When TiSiO4 [I-4m2] is calculated with DFT-LDA (remark: doubtful), the hole mass (harmonic mean over directions) is 4.342 m_e.